DFT results

formula, system, method, remark, E_ads of the molecule (negative = bound) [eV]
a-Al2O3 slab with 7.2 surface OH per nm², "W(CO)6 adsorbed on a full inhibitor layer of aniline (bound by aniline + OH* → C6H6N* + H2O; 4.5 per nm²), in-plane cell area 1.11 nm²", HSE06-D3(BJ)//r²SCAN+rVV10, not checked against measurements; one patch of a glass that a learned potential made; the slab has a lower form, -0.43
clean (110) surface of tungsten, "tricarbonyl(trimethylenemethane)ruthenium adsorbed on a full inhibitor layer of trimethoxy(propyl)silane (bound by Si(nPr)(OMe)3 → SiC5H13O2* + CH2O* + ½ H2; 2.0 per nm²), in-plane cell area 1.48 nm²", r²SCAN+rVV10, not checked against measurements, -0.68
clean a-HfO2 surface, "MoCl5 adsorbed on a full inhibitor layer of aniline (bound by aniline → C6H6N* + H*; 1.7 per nm²), in-plane cell area 1.19 nm²", rev-vdW-DF2//r²SCAN+rVV10, not checked against measurements; includes a rearrangement of the surface; one patch of a glass that a learned potential made, -2.20
amorphous Si3N4 with 4.3 NH2 and 4.3 NH per nm², "trihydrido(trimethylamine)aluminium adsorbed, 1.16 nm² cell", optB88-vdW//r²SCAN+rVV10, not checked against measurements; one patch of a glass that a learned potential made; the slab has a lower form, -1.15